Relaxed structures from a DFT study of In on As's site near the interface of HfO2 on In-terminated InAs(001)

They can include metastable forms and reference structures, such as a clean host or a free molecule. Learned potentials proposed many of the starting structures, and made any amorphous part.

A periodic cell (As39H2Hf42In49O95, charge +1, net moment 1 μB), relaxed in r2SCAN:
227
Lattice="12.2171 0 0 0 12.2171 0 -0.5656 0.4822 28.2393" pbc="T T T"
O 0.853 0.73 0.025
In 5.813 3.203 0.082
In 11.984 2.736 0.209
In 8.565 6.872 0.391
In 9.294 11.867 0.418
In 2.858 0.144 0.69
In 2.778 6.546 0.76
As 10.632 8.018 1.53
As 7.215 4.901 1.573
As 1.221 4.607 1.677
As 10.326 1.592 1.819
As 7.353 10.782 1.788
As 4.566 1.671 1.93
As 4.53 8.064 1.884
As 1.31 10.725 2.026
In 8.746 3.343 3.079
In 12 6.37 3.054
In 9.044 9.306 3.239
In 2.893 3.236 3.252
In 5.871 6.31 3.342
In 5.978 0.106 3.442
In 11.983 0.161 3.357
In 2.903 9.322 3.514
As 7.474 1.737 4.844
As 1.31 1.759 4.842
In 10.465 4.66 4.763
As 4.343 4.775 4.849
As 1.297 7.694 4.832
As 7.552 7.75 4.829
As 10.452 10.851 4.871
As 4.442 10.852 4.995
In 5.886 3.217 6.331
In 12.041 9.313 6.317
In 2.841 0.207 6.417
In 8.971 0.195 6.391
In 2.828 6.252 6.416
In 6.007 9.294 6.455
In -0.092 3.246 6.594
In 8.88 6.413 6.672
As 10.547 1.639 7.949
As 4.366 1.737 7.928
As 4.409 7.772 7.908
As 1.373 10.793 7.886
As 7.382 4.717 7.951
As 10.582 7.845 7.989
As 7.515 10.842 7.975
As 1.384 4.801 8.081
In 9.019 3.22 9.402
In -0.161 12.264 9.44
In 5.877 12.364 9.403
In 5.872 6.288 9.516
In 2.907 9.295 9.47
In 2.898 3.226 9.551
In -0.175 6.326 9.596
In 9.01 9.302 9.563
As 7.452 1.697 10.833
As 1.29 1.656 10.933
As 10.42 4.796 10.997
As 10.671 10.702 11.05
As 4.44 10.807 10.982
As 4.336 4.829 11.08
As 7.425 7.776 11.056
As 1.372 7.86 11.102
In 8.937 12.251 12.225
In 11.939 3.187 12.412
In 6.023 3.297 12.364
In 2.844 12.344 12.405
In 8.926 6.274 12.643
In 5.974 9.356 12.636
In 2.803 6.334 12.703
In 0.005 9.355 12.837
As 4.514 1.664 13.69
As 10.22 1.692 13.743
As 1.255 4.577 14.044
As 7.755 10.773 13.981
As 7.354 4.695 14.166
As 10.587 7.646 14.196
As 4.308 7.965 14.2
As 1.522 11.08 14.275
In 6.025 12.344 15.128
In 11.802 0.432 15.331
In 3.112 3.159 15.258
In 8.525 2.717 15.519
In 11.529 5.529 15.527
In 5.605 6.107 15.51
In 9.447 9.369 15.813
In 3.234 9.733 15.961
O 11.074 10.788 16.043
O 10.074 4.133 16.138
O 3.919 4.92 16.065
O 5.157 10.809 16.226
O 6.695 1.702 16.445
O 2.74 1.7 16.623
O -0.139 2.01 16.782
H 8.149 9.323 16.946
O 9.435 1.684 17.189
O 1.563 9.251 17.312
O 10.866 8.365 17.557
O 11.787 5.372 17.691
O 5.612 6.346 17.657
O 8.425 6.542 17.651
Hf -0.254 10.129 17.743
Hf 10.709 3.222 17.835
O 4.127 9.055 17.817
Hf 1.456 1.697 18.026
Hf 3.863 5.303 18.076
Hf 5.681 10.367 18.18
Hf 5.836 1.825 18.274
O 4.693 3.372 18.296
O 0.782 11.944 18.278
O 2.273 3.923 18.549
Hf 10.23 6.716 18.497
O 7.528 11.399 18.529
O 4.905 12.293 18.488
O 10.114 10.896 18.614
O 2.285 6.544 18.696
Hf 9.077 0.496 18.806
Hf 7.074 6.809 19.003
O 6.899 8.885 19.015
Hf 2.573 8.677 19.087
O 0.107 3.089 19.203
O 9.744 4.6 19.152
O 7.552 2.035 19.267
Hf 0.761 5.166 19.441
O 10.024 2.128 19.646
O 2.59 1.29 19.681
O 0.457 9.617 19.676
Hf 8.633 9.961 19.722
O 2.89 10.598 19.746
O 9.019 7.778 19.857
O 11.75 6.872 19.965
O 4.355 5.122 20.054
O 7.222 5.073 20.075
Hf 3.463 3.229 20.232
O 4.327 7.912 20.182
O 5.325 10.461 20.239
Hf 8.461 3.508 20.323
O 5.041 1.908 20.415
Hf 1.217 11.505 20.404
Hf 4.229 12.134 20.45
O 11.719 12.525 20.562
O 8.984 11.851 20.752
O 2.132 4.92 20.992
Hf 11.533 2.379 21.101
O 1.831 7.861 21.117
O 10.216 9.539 21.235
Hf -0.067 8.417 21.267
O -0.301 4.545 21.382
Hf 3.454 6.516 21.421
O 6.867 7.303 21.46
Hf 5.604 8.908 21.487
O 7.665 9.765 21.688
O 1.229 2.53 21.812
O 2.642 12.17 21.826
O 5.8 12.358 21.883
O 9.718 3.236 21.99
O 6.968 3.292 22.026
O 8.867 5.851 22.035
Hf 8.867 7.955 22.004
Hf 10.565 11.514 22.079
O 0.398 10.46 22.162
O 3.725 2.928 22.274
Hf 6.888 5.311 22.324
O 4.985 5.618 22.524
Hf 5.503 1.973 22.582
O 10.845 7.446 22.641
O 11.187 1.167 22.703
Hf 10.553 5.104 22.8
O 4.213 8.07 22.773
Hf 1.404 4.476 22.88
Hf 7.151 11.411 23.122
Hf 2.314 1.46 23.209
O 5.577 10.119 23.215
O 2.723 5.882 23.33
O 9.032 12.261 23.417
O 0.076 5.653 23.825
Hf 9.833 1.958 23.965
O 8.59 8.056 23.963
O 10.84 10.623 24.037
O 4.078 1.067 24.088
O 6.687 1.063 24.07
O 11.099 3.522 24.119
O 1.007 0.433 24.333
O 1.877 3.165 24.309
O 6.847 5.353 24.341
Hf 4.519 6.152 24.442
Hf 0.731 10.597 24.352
Hf 4.262 9.27 24.544
O 9.821 5.744 24.672
O 0.38 8.593 24.685
O 2.745 10.596 24.701
Hf 10.582 7.837 24.794
O 8.382 3.032 24.871
O 7.743 10.536 24.928
O 5.751 7.825 25.055
O 3.187 7.667 25.262
O 10.623 0.958 25.517
O 4.132 4.564 25.479
Hf 9.592 11.208 25.62
Hf 11.573 4.827 25.707
Hf 7.471 8.594 25.702
Hf 7.003 1.826 25.919
Hf 8.241 4.884 25.866
O 9.688 9.142 26.022
O 5.052 10.468 26.034
Hf 3.92 12.275 25.981
Hf 1.342 7.387 26.09
O 1.359 5.358 26.172
O 11.517 6.838 26.248
Hf 0.325 1.003 26.273
Hf 2.496 3.673 26.278
O 0.246 11.116 26.309
O 2.411 1.436 26.496
O 8.192 0.474 26.624
O 0.257 3.133 26.554
O 8.09 6.769 26.593
O 5.257 1.33 26.689
O 6.901 3.646 26.937
O 10.022 4.342 26.958
H 2.906 6.701 27.415
O 6.913 8.921 27.644
O 10.094 11.182 27.631
O 1.026 8.464 27.743
O 3.512 11.504 27.846
O 3.259 4.014 28.02
In -0.376 10.056 28.144
In 5.176 10.122 28.196

A periodic cell (As39H2Hf42In49O95), relaxed in r2SCAN:
227
Lattice="12.2171 0 0 0 12.2171 0 -0.5656 0.4822 28.2393" pbc="T T T"
O 0.897 0.737 0.034
In 5.846 3.252 0.143
In 12.058 2.754 0.255
In 8.601 6.885 0.393
In 9.309 11.878 0.41
In 2.865 0.111 0.743
In 2.803 6.521 0.739
As 10.674 8.044 1.495
As 7.298 4.891 1.617
As 1.223 4.657 1.694
As 10.344 1.595 1.809
As 7.362 10.789 1.779
As 4.561 1.679 1.942
As 4.544 8.051 1.874
As 1.308 10.694 2.046
In 11.897 6.36 3.119
In 8.8 3.303 3.184
In 9.069 9.3 3.215
In 2.867 3.25 3.252
In 5.897 6.304 3.338
In 5.968 0.092 3.441
In 11.989 0.161 3.356
In 2.928 9.303 3.529
In 10.484 4.744 4.756
As 4.351 4.773 4.845
As 1.318 7.693 4.808
As 7.58 7.739 4.83
As 7.456 1.691 4.859
As 1.286 1.773 4.857
As 10.461 10.84 4.872
As 4.449 10.846 5.002
In 5.886 3.206 6.328
In 12.065 9.293 6.301
In 2.828 0.209 6.403
In 8.964 0.165 6.397
In 2.812 6.241 6.405
In 6.013 9.272 6.447
In 12.006 3.238 6.587
In 8.904 6.371 6.677
As 4.36 1.729 7.926
As 4.406 7.753 7.904
As 1.373 10.788 7.887
As 10.527 1.588 7.985
As 7.37 4.706 7.963
As 10.587 7.843 7.987
As 7.508 10.818 7.985
As 1.356 4.766 8.052
In 9.006 3.203 9.402
In 5.871 12.354 9.395
In 2.881 3.222 9.533
In 5.862 6.272 9.517
In 2.909 9.285 9.457
In -0.164 12.237 9.453
In -0.165 6.312 9.575
In 9.012 9.283 9.561
As 7.442 1.684 10.839
As 1.287 1.645 10.934
As 10.419 4.789 10.987
As 4.437 10.798 10.981
As 4.321 4.815 11.078
As 7.42 7.762 11.057
As 1.371 7.851 11.097
As 10.667 10.68 11.064
In 8.94 12.244 12.223
In 11.936 3.181 12.403
In 6.013 3.289 12.36
In 2.843 12.337 12.4
In 8.927 6.263 12.635
In 5.972 9.345 12.629
In 2.801 6.327 12.696
In 0.003 9.34 12.835
As 4.507 1.659 13.694
As 10.219 1.688 13.743
As 1.246 4.575 14.041
As 7.747 10.771 13.978
As 7.351 4.687 14.161
As 10.581 7.64 14.198
As 4.304 7.96 14.199
As 1.522 11.071 14.273
In 6.023 12.344 15.128
In 11.807 0.43 15.327
In 3.103 3.158 15.254
In 8.523 2.713 15.516
In 11.523 5.527 15.525
In 5.605 6.103 15.503
In 9.434 9.382 15.794
In 3.234 9.732 15.957
O 11.068 10.79 16.041
O 10.068 4.131 16.14
O 3.916 4.918 16.059
O 5.158 10.808 16.226
O 6.696 1.698 16.446
O 2.732 1.697 16.619
O -0.142 2.012 16.78
H 8.164 9.321 16.959
O 9.434 1.683 17.19
O 1.561 9.251 17.309
O 8.424 6.542 17.649
O 10.87 8.364 17.558
O 11.784 5.372 17.69
O 5.611 6.347 17.651
Hf -0.259 10.126 17.739
Hf 10.706 3.221 17.835
O 4.125 9.058 17.814
Hf 1.451 1.695 18.025
Hf 3.859 5.304 18.069
Hf 5.679 10.369 18.18
Hf 5.836 1.827 18.275
O 4.691 3.373 18.287
O 0.78 11.945 18.276
O 2.271 3.926 18.542
Hf 10.23 6.718 18.496
O 7.527 11.4 18.529
O 4.904 12.296 18.485
O 10.115 10.898 18.615
O 2.284 6.548 18.69
Hf 9.076 0.497 18.809
Hf 7.071 6.809 19
O 6.895 8.886 19.016
Hf 2.571 8.68 19.084
O 0.107 3.09 19.201
O 9.745 4.601 19.151
O 7.552 2.037 19.267
Hf 0.759 5.167 19.439
O 10.023 2.13 19.646
O 2.592 1.298 19.676
O 0.456 9.617 19.673
Hf 8.633 9.961 19.721
O 2.888 10.603 19.741
O 9.019 7.782 19.852
O 4.355 5.124 20.043
O 11.751 6.875 19.963
O 7.222 5.074 20.067
Hf 3.461 3.231 20.227
O 4.328 7.916 20.173
O 5.321 10.465 20.236
Hf 8.461 3.512 20.324
O 5.041 1.912 20.409
Hf 1.214 11.503 20.406
Hf 4.226 12.139 20.449
O 11.721 12.529 20.561
O 8.986 11.853 20.752
O 2.133 4.92 20.983
Hf 11.532 2.384 21.102
O 1.833 7.865 21.11
O 10.217 9.54 21.233
Hf -0.065 8.421 21.268
O -0.3 4.55 21.378
Hf 3.457 6.518 21.411
O 6.87 7.304 21.457
Hf 5.608 8.91 21.481
O 7.666 9.767 21.683
O 1.227 2.531 21.812
O 2.639 12.175 21.821
O 5.8 12.362 21.877
O 9.72 3.243 21.987
O 6.968 3.296 22.023
O 8.871 5.853 22.026
Hf 8.868 7.957 22.003
Hf 10.567 11.517 22.081
O 0.398 10.459 22.156
O 3.724 2.933 22.265
Hf 6.893 5.312 22.331
O 4.987 5.614 22.509
Hf 5.501 1.975 22.581
O 10.848 7.447 22.637
O 11.179 1.172 22.699
Hf 10.554 5.106 22.802
O 4.223 8.067 22.762
Hf 1.405 4.481 22.876
Hf 7.15 11.418 23.125
Hf 2.313 1.465 23.215
O 5.575 10.123 23.206
O 2.723 5.89 23.313
O 9.033 12.262 23.419
O 0.078 5.654 23.824
Hf 9.836 1.96 23.975
O 8.592 8.06 23.957
O 10.846 10.631 24.035
O 4.084 1.069 24.074
O 6.692 1.07 24.062
O 11.1 3.524 24.118
O 1 0.436 24.326
O 1.877 3.173 24.303
O 6.845 5.361 24.338
Hf 4.523 6.156 24.427
Hf 0.734 10.601 24.361
Hf 4.266 9.273 24.539
O 9.823 5.749 24.665
O 0.379 8.595 24.68
O 2.75 10.604 24.686
Hf 10.585 7.838 24.794
O 8.38 3.04 24.863
O 7.736 10.539 24.925
O 5.753 7.828 25.049
O 3.184 7.673 25.236
O 4.128 4.563 25.443
O 10.635 0.961 25.514
Hf 9.589 11.217 25.614
Hf 11.572 4.826 25.713
Hf 7.471 8.595 25.705
Hf 6.997 1.834 25.919
Hf 8.251 4.883 25.88
O 9.688 9.148 26.013
O 5.045 10.455 26.037
Hf 3.912 12.27 25.983
Hf 1.35 7.384 26.087
O 1.361 5.354 26.174
O 11.52 6.84 26.245
Hf 0.338 1.006 26.285
Hf 2.511 3.674 26.276
O 0.27 11.116 26.313
O 2.418 1.449 26.456
O 8.196 0.485 26.611
O 0.257 3.132 26.558
O 8.094 6.772 26.589
O 5.265 1.299 26.675
O 6.9 3.648 26.938
O 10.016 4.355 26.95
H 2.931 6.726 27.38
O 6.922 8.922 27.64
O 10.112 11.211 27.606
O 1.042 8.463 27.73
O 3.506 11.507 27.844
O 3.305 4.031 27.997
In -0.379 10.044 28.144
In 5.18 10.117 28.201

A periodic cell (As39H2Hf42In49O95, charge +4), relaxed in HSE06:
227
Lattice="12.2171 0 0 0 12.2171 0 -0.5656 0.4822 28.2393" pbc="T T T"
O 0.808 0.755 0.007
In 11.94 2.755 0.148
In 8.669 6.971 0.328
In 9.336 11.791 0.419
In 2.853 0.201 0.612
In 2.768 6.552 0.74
As 1.218 4.593 1.664
As 10.612 7.999 1.735
As 10.4 1.53 1.814
As 7.428 4.982 1.771
As 4.547 8.044 1.848
As 7.355 10.778 1.784
As 4.581 1.652 1.968
As 1.354 10.756 2.008
In 8.423 2.818 2.881
In -0.014 6.356 3.125
In 2.923 3.274 3.222
In 8.962 9.375 3.33
In 12.007 0.094 3.398
In 5.804 6.339 3.392
In 2.911 9.292 3.466
In 5.954 12.257 3.462
In 9.325 5.888 3.659
As 1.386 1.702 4.778
As 4.322 4.773 4.868
As 1.314 7.736 4.902
As 7.41 7.857 4.897
As 10.457 10.842 4.911
As 7.396 1.673 4.965
As 4.405 10.822 4.995
In 8.984 0.14 6.449
In 2.852 0.178 6.426
In 5.819 3.243 6.401
In 12.02 9.324 6.393
In 2.837 6.25 6.451
In 5.891 9.385 6.596
In 0.148 2.925 6.7
In 8.747 6.493 6.707
As 1.363 10.806 7.909
As 4.334 1.723 7.951
As 10.503 1.653 7.963
As 7.369 4.708 7.956
As 1.317 4.803 8.035
As 4.372 7.758 7.967
As 10.554 7.809 7.975
As 7.5 10.856 8.035
In 9.006 3.253 9.446
In 5.855 0.168 9.459
In 2.872 9.301 9.514
In -0.181 12.265 9.471
In 2.858 3.236 9.556
In 5.87 6.276 9.551
In 11.989 6.303 9.622
In 9.004 9.272 9.585
As 7.449 1.709 10.844
As 1.272 1.659 10.937
As 10.402 4.792 11.036
As 10.647 10.696 11.046
As 4.421 10.806 10.996
As 4.307 4.823 11.071
As 1.334 7.842 11.089
As 7.413 7.769 11.069
In 8.922 12.246 12.236
In 11.928 3.172 12.435
In 5.996 3.293 12.371
In 2.824 12.344 12.414
In 5.957 9.349 12.646
In 2.781 6.339 12.701
In 8.899 6.279 12.676
In -0.012 9.344 12.84
As 4.497 1.658 13.684
As 10.209 1.679 13.746
As 1.25 4.578 14.029
As 7.73 10.771 13.974
As 7.334 4.686 14.16
As 10.581 7.641 14.195
As 4.293 7.955 14.19
As 1.504 11.064 14.263
In 6.006 12.342 15.13
In 3.105 3.163 15.245
In 11.794 0.421 15.326
In 8.524 2.722 15.515
In 11.533 5.523 15.517
In 5.583 6.094 15.502
In 9.451 9.382 15.796
In 3.231 9.724 15.959
O 11.075 10.785 16.04
O 10.09 4.124 16.114
O 3.913 4.906 16.065
O 5.136 10.812 16.219
O 6.684 1.697 16.43
O 2.719 1.718 16.604
O -0.153 1.974 16.79
H 8.162 9.32 16.929
O 9.413 1.705 17.192
O 1.571 9.261 17.308
O 5.621 6.327 17.641
O 8.435 6.537 17.646
O 10.869 8.369 17.564
O 11.784 5.374 17.681
Hf -0.255 10.123 17.74
Hf 10.708 3.222 17.822
O 4.128 9.053 17.81
Hf 1.455 1.696 18.019
Hf 3.871 5.295 18.076
Hf 5.682 10.36 18.17
Hf 5.84 1.823 18.265
O 4.692 3.367 18.317
O 0.792 11.941 18.29
Hf 10.236 6.713 18.487
O 7.536 11.39 18.524
O 4.921 12.29 18.488
O 2.28 3.918 18.558
O 10.117 10.905 18.614
O 2.292 6.536 18.691
Hf 9.072 0.499 18.799
Hf 7.082 6.806 18.984
O 6.908 8.877 18.991
O 9.74 4.588 19.14
Hf 2.579 8.677 19.078
O 0.106 3.093 19.196
O 7.551 2.033 19.262
Hf 0.775 5.169 19.424
O 10.025 2.123 19.645
O 2.587 1.281 19.68
O 0.467 9.621 19.672
Hf 8.638 9.959 19.702
O 2.903 10.589 19.76
O 9.019 7.773 19.856
O 11.75 6.86 19.961
O 4.349 5.124 20.062
O 7.228 5.076 20.088
Hf 3.473 3.226 20.222
O 4.323 7.91 20.189
O 5.343 10.456 20.233
Hf 8.465 3.504 20.311
O 5.044 1.898 20.42
Hf 1.231 11.514 20.379
Hf 4.241 12.126 20.441
O 11.723 12.519 20.573
O 8.98 11.84 20.753
O 2.128 4.914 20.995
Hf 11.536 2.375 21.087
O 1.826 7.852 21.105
Hf -0.067 8.411 21.242
O 10.218 9.533 21.234
O -0.303 4.534 21.397
Hf 3.445 6.515 21.421
O 6.866 7.304 21.46
Hf 5.599 8.902 21.478
O 7.667 9.752 21.68
O 1.223 2.532 21.826
O 2.653 12.171 21.826
O 5.805 12.354 21.89
O 9.717 3.227 21.992
O 6.968 3.294 22.03
Hf 8.866 7.948 21.982
O 8.861 5.85 22.051
Hf 10.573 11.507 22.059
O 0.403 10.461 22.163
O 3.732 2.908 22.274
Hf 6.88 5.316 22.3
O 4.984 5.64 22.548
Hf 5.515 1.972 22.571
O 10.842 7.446 22.641
O 11.188 1.163 22.701
Hf 10.548 5.1 22.797
O 4.196 8.087 22.78
Hf 1.393 4.47 22.869
Hf 7.168 11.391 23.076
Hf 2.335 1.465 23.183
O 5.593 10.11 23.215
O 2.711 5.883 23.332
O 9.042 12.242 23.427
O 0.064 5.647 23.826
Hf 9.84 1.955 23.933
O 8.59 8.048 23.957
O 10.86 10.618 24.047
O 4.085 1.075 24.12
O 6.699 1.054 24.072
O 11.08 3.527 24.131
O 1.025 0.449 24.331
O 1.878 3.16 24.314
O 6.875 5.328 24.346
Hf 0.746 10.616 24.312
Hf 4.483 6.168 24.445
Hf 4.267 9.277 24.529
O 9.812 5.74 24.691
O 0.385 8.622 24.694
O 2.769 10.64 24.737
Hf 10.583 7.848 24.769
O 8.404 3.005 24.931
O 7.748 10.531 24.911
O 5.735 7.835 25.056
O 3.174 7.692 25.273
O 10.611 0.947 25.511
O 4.119 4.584 25.5
Hf 9.594 11.188 25.596
Hf 11.562 4.85 25.697
Hf 7.477 8.598 25.654
Hf 8.217 4.888 25.848
Hf 7.058 1.783 25.897
O 9.662 9.128 26.011
O 5.063 10.496 26.033
Hf 3.897 12.261 25.954
Hf 1.326 7.416 26.084
Hf 0.313 1.032 26.232
O 1.345 5.389 26.18
O 11.513 6.86 26.232
Hf 2.465 3.711 26.251
O 0.288 11.155 26.295
O 2.411 1.419 26.544
O 0.265 3.157 26.545
O 8.069 6.761 26.618
O 5.253 1.414 26.713
O 8.2 12.642 26.663
O 6.908 3.603 26.982
O 10.043 4.347 26.993
H 2.9 6.688 27.414
O 6.941 8.943 27.636
O 10.125 11.109 27.646
O 1.001 8.47 27.764
O 3.563 11.536 27.865
O 3.266 3.921 28.016
In 5.155 3.206 28.06
In -0.26 10.154 28.101
In 5.193 10.129 28.161

A periodic cell (As39H2Hf42In49O95, charge +4), relaxed in HSE06:
227
Lattice="12.2171 0 0 0 12.2171 0 -0.5656 0.4822 28.2393" pbc="T T T"
O 0.803 0.754 0.023
In 11.935 2.748 0.134
In 8.548 6.848 0.367
In 9.3 11.842 0.415
In 2.851 0.192 0.609
In 2.785 6.547 0.728
As 10.571 8.035 1.536
As 7.188 4.867 1.567
As 1.228 4.574 1.655
As 10.38 1.581 1.829
As 7.357 10.776 1.792
As 4.572 1.659 1.918
As 4.554 8.032 1.861
As 1.305 10.74 1.969
In 8.431 2.976 2.847
In 12.131 6.456 2.841
In 2.944 3.254 3.209
In 9.009 9.31 3.25
In 5.864 6.29 3.338
In 5.953 0.08 3.424
In 11.994 0.108 3.363
In 2.95 9.378 3.401
As 1.4 1.683 4.76
As 4.337 4.776 4.841
As 1.252 7.701 4.837
As 7.462 7.812 4.807
As 7.431 1.719 4.911
As 10.43 10.848 4.858
As 4.431 10.84 4.993
In 11.575 5.796 5.978
In 12.012 9.391 6.347
In 8.963 0.145 6.404
In 2.859 0.169 6.412
In 5.835 3.24 6.362
In 2.893 6.266 6.421
In 5.96 9.305 6.458
In 0.132 2.848 6.68
In 8.615 6.534 6.711
As 4.343 1.725 7.924
As 4.388 7.793 7.937
As 1.366 10.804 7.901
As 10.478 1.633 7.965
As 7.348 4.696 7.978
As 1.322 4.798 8.02
As 10.546 7.816 7.958
As 7.478 10.836 7.974
In 5.858 12.368 9.427
In 9.003 3.25 9.452
In 5.839 6.279 9.536
In 2.883 9.305 9.5
In 12.023 12.252 9.457
In 2.902 3.18 9.592
In 8.94 9.325 9.614
In 11.995 6.32 9.669
As 7.436 1.701 10.828
As 1.25 1.652 10.931
As 10.395 4.79 11.039
As 10.645 10.69 11.046
As 4.418 10.814 10.984
As 4.293 4.834 11.075
As 7.392 7.76 11.063
As 1.351 7.861 11.096
In 8.896 12.239 12.236
In 11.923 3.173 12.447
In 5.99 3.287 12.364
In 2.822 12.345 12.414
In 5.953 9.366 12.647
In 2.768 6.34 12.724
In 8.888 6.28 12.68
In -0.014 9.346 12.857
As 4.495 1.657 13.685
As 10.202 1.669 13.737
As 1.25 4.569 14.038
As 7.738 10.754 13.982
As 7.329 4.68 14.153
As 10.582 7.631 14.191
As 4.294 7.959 14.189
As 1.502 11.07 14.264
In 6.014 12.334 15.124
In 11.783 0.422 15.335
In 3.114 3.162 15.258
In 8.523 2.713 15.518
In 11.532 5.518 15.524
In 5.588 6.099 15.504
In 9.495 9.323 15.867
In 3.234 9.726 15.968
O 11.089 10.774 16.038
O 10.086 4.118 16.11
O 3.914 4.916 16.058
O 5.133 10.814 16.217
O 6.688 1.696 16.419
O 2.722 1.713 16.606
O -0.146 1.976 16.783
H 8.112 9.331 16.881
O 9.426 1.695 17.181
O 1.575 9.262 17.308
O 10.861 8.369 17.547
O 5.626 6.334 17.635
O 8.44 6.55 17.641
O 11.786 5.372 17.678
Hf 10.712 3.22 17.823
O 4.132 9.052 17.811
Hf -0.239 10.136 17.75
Hf 1.458 1.694 18.023
Hf 3.873 5.303 18.075
Hf 5.685 10.364 18.173
Hf 5.843 1.824 18.261
O 4.699 3.372 18.303
O 0.791 11.94 18.288
Hf 10.236 6.709 18.497
O 7.537 11.392 18.52
O 4.922 12.292 18.484
O 2.286 3.924 18.553
O 10.114 10.892 18.604
O 2.294 6.541 18.69
Hf 9.077 0.495 18.796
Hf 7.087 6.814 18.984
O 6.914 8.884 18.989
O 9.744 4.594 19.132
Hf 2.585 8.677 19.088
O 7.559 2.035 19.247
O 0.113 3.09 19.19
Hf 0.78 5.167 19.43
O 10.03 2.126 19.635
O 2.596 1.293 19.679
O 0.47 9.616 19.675
Hf 8.636 9.963 19.716
O 2.901 10.597 19.752
O 9.021 7.774 19.858
O 11.754 6.865 19.957
O 4.358 5.131 20.052
O 7.238 5.081 20.078
Hf 3.485 3.229 20.216
O 4.322 7.918 20.193
O 5.34 10.459 20.231
Hf 8.468 3.503 20.306
O 5.056 1.901 20.407
Hf 1.23 11.505 20.401
Hf 4.241 12.131 20.44
O 11.73 12.521 20.57
O 8.992 11.845 20.741
O 2.141 4.909 20.992
Hf 11.539 2.375 21.089
O 1.829 7.851 21.109
O 10.217 9.534 21.234
Hf -0.065 8.411 21.252
O -0.292 4.539 21.381
Hf 3.453 6.516 21.427
O 6.867 7.309 21.456
Hf 5.602 8.909 21.488
O 7.666 9.761 21.689
O 1.216 2.528 21.838
O 2.653 12.17 21.825
O 5.802 12.356 21.89
O 9.723 3.236 21.978
O 6.973 3.293 22.014
Hf 8.866 7.954 21.996
O 8.865 5.857 22.051
Hf 10.569 11.509 22.067
O 0.402 10.457 22.163
O 3.731 2.897 22.263
Hf 6.884 5.316 22.29
O 4.986 5.623 22.537
Hf 5.518 1.973 22.57
O 10.846 7.448 22.641
O 11.176 1.164 22.695
Hf 10.559 5.105 22.786
O 4.213 8.073 22.787
Hf 1.408 4.466 22.871
Hf 7.151 11.401 23.113
Hf 2.331 1.457 23.196
O 5.579 10.117 23.216
O 2.724 5.878 23.333
O 9.032 12.247 23.425
O 0.078 5.644 23.817
Hf 9.834 1.96 23.938
O 8.599 8.061 23.967
O 10.85 10.622 24.04
O 4.081 1.075 24.119
O 6.687 1.059 24.075
O 11.087 3.527 24.115
O 1.016 0.444 24.343
O 1.901 3.163 24.316
O 6.864 5.349 24.331
Hf 0.742 10.61 24.33
Hf 4.51 6.169 24.442
Hf 4.264 9.282 24.542
O 9.827 5.745 24.675
O 0.384 8.611 24.69
O 2.751 10.615 24.724
Hf 10.586 7.85 24.778
O 8.388 3.018 24.89
O 7.744 10.534 24.935
O 5.748 7.842 25.061
O 3.188 7.682 25.276
O 10.609 0.958 25.511
O 4.136 4.6 25.523
Hf 9.591 11.205 25.6
Hf 11.577 4.839 25.686
Hf 7.483 8.592 25.688
Hf 8.231 4.894 25.819
Hf 7.021 1.819 25.908
O 9.688 9.145 26.024
O 5.058 10.502 26.036
Hf 3.933 12.297 25.983
Hf 1.336 7.401 26.072
Hf 0.306 1.01 26.25
O 1.357 5.373 26.172
O 11.523 6.847 26.229
Hf 2.487 3.695 26.263
O 0.248 11.13 26.305
O 0.271 3.143 26.539
O 2.402 1.415 26.553
O 8.083 6.76 26.603
O 8.185 0.469 26.657
O 5.245 1.425 26.717
O 6.922 3.644 26.94
O 10.049 4.338 26.97
H 2.92 6.673 27.409
O 10.096 11.168 27.643
O 6.904 8.903 27.655
O 1.009 8.45 27.755
O 3.561 11.527 27.874
O 3.247 3.965 28.037
In -0.363 10.065 28.087
In 5.22 3.537 28.179
In 5.194 10.133 28.167
